Task: estimate the vdW-DF-C09 result for a two-dimensional crystal of α-GeS (1-layer slab) (remark: doubtful: it relaxed to a cell whose proportions differ from the given one's by over 8%).
Answer: conduction-band effective mass 0.18 m_e

Q: What does PBE give for a (001)-oriented MoHfSi surface [Pnma] (16.3 Å slab) (remark: doubtful: it includes the strain energy of another functional's geometry)?
A: The E_surf is 2.4 J m-2.